DFT results

At the r²SCAN level, AlB6BiO18Sr6 [No. 148] shows a bulk over shear modulus of 1.95, a longitudinal sound speed of 5.67 km/s, a transverse sound speed of 3.13 km/s, a mean sound speed of 3.49 km/s, a Debye temperature of 449 K and a minimum lattice thermal conductivity of 1.2 W/(m K). According to r²SCAN, Cr3GaTa2 [No. 166] (remark: metallic, and in good metals electrons carry most of the heat) has a bulk over shear modulus of 2.31, a longitudinal sound speed of 5.63 km/s, a transverse sound speed of 2.95 km/s, a mean sound speed of 3.30 km/s, a Debye temperature of 408 K and a minimum lattice thermal conductivity of 1.1 W/(m K). At the r²SCAN level, SrCuOSe [P63mc] (remark: metallic, and in good metals electrons carry most of the heat) shows a bulk over shear modulus of 2.64, a longitudinal sound speed of 4.28 km/s, a transverse sound speed of 2.15 km/s, a mean sound speed of 2.41 km/s, a Debye temperature of 265 K and a minimum lattice thermal conductivity of 0.65 W/(m K). According to r²SCAN, CoHfIn [No. 63] (remark: metallic, and in good metals electrons carry most of the heat) has a bulk over shear modulus of 1.98, a longitudinal sound speed of 3.97 km/s, a transverse sound speed of 2.18 km/s, a mean sound speed of 2.43 km/s, a Debye temperature of 275 K and a minimum lattice thermal conductivity of 0.67 W/(m K). At the r²SCAN level, AlPt6Ta [No. 123] (remark: metallic, and in good metals electrons carry most of the heat) shows a bulk over shear modulus of 2.46, a longitudinal sound speed of 4.63 km/s, a transverse sound speed of 2.38 km/s, a mean sound speed of 2.66 km/s, a Debye temperature of 320 K and a minimum lattice thermal conductivity of 0.85 W/(m K). According to r²SCAN, Sc11Ni4Al9 [Cmmm] (remark: metallic, and in good metals electrons carry most of the heat) has a bulk over shear modulus of 1.58, a longitudinal sound speed of 6.73 km/s, a transverse sound speed of 3.94 km/s, a mean sound speed of 4.37 km/s, a Debye temperature of 497 K and a minimum lattice thermal conductivity of 1.2 W/(m K). At the r²SCAN level, O5V2 [No. 2] shows a bulk over shear modulus of 2.41, a longitudinal sound speed of 5.18 km/s, a transverse sound speed of 2.68 km/s, a mean sound speed of 3.00 km/s, a Debye temperature of 373 K and a minimum lattice thermal conductivity of 1.0 W/(m K). According to r²SCAN, DyFe2SiC [Cmcm] (remark: metallic, and in good metals electrons carry most of the heat) has a bulk over shear modulus of 1.71, a longitudinal sound speed of 5.77 km/s, a transverse sound speed of 3.30 km/s, a mean sound speed of 3.67 km/s, a Debye temperature of 459 K and a minimum lattice thermal conductivity of 1.2 W/(m K). According to r²SCAN, CrNi6Ta [No. 25] (remark: metallic, and in good metals electrons carry most of the heat) has a bulk over shear modulus of 2.48, a longitudinal sound speed of 5.63 km/s, a transverse sound speed of 2.88 km/s, a mean sound speed of 3.23 km/s, a Debye temperature of 426 K and a minimum lattice thermal conductivity of 1.2 W/(m K). At the r2SCAN+rVV10 level, Bi2S4Sr [No. 63] shows a bulk over shear modulus of 2.32, a longitudinal sound speed of 4.14 km/s, a transverse sound speed of 2.17 km/s, a mean sound speed of 2.43 km/s, a Debye temperature of 244 K and a minimum lattice thermal conductivity of 0.54 W/(m K). According to r2SCAN+rVV10, CsCl-type ClTl has a bulk over shear modulus of 2.40, a longitudinal sound speed of 2.61 km/s, a transverse sound speed of 1.35 km/s, a mean sound speed of 1.51 km/s, a Debye temperature of 149 K and a minimum lattice thermal conductivity of 0.33 W/(m K). In the lab, ClTl (Pm-3m) shows a longitudinal speed of sound of 2.276 km/s (CsCl type, 300 K, Hill average from single-crystal constants, ultrasonic pulse), a transverse speed of sound of 1.159 km/s (CsCl type, 298 K, Hill average from single-crystal constants, ultrasonic pulse) and a Debye temperature of 126.8 K (CsCl type, 298 K, from elastic constants, Hill average from single-crystal constants). According to r2SCAN+rVV10, As2Cs2KY [No. 72] has a bulk over shear modulus of 2.26, a longitudinal sound speed of 2.78 km/s, a transverse sound speed of 1.47 km/s, a mean sound speed of 1.64 km/s, a Debye temperature of 145 K and a minimum lattice thermal conductivity of 0.28 W/(m K).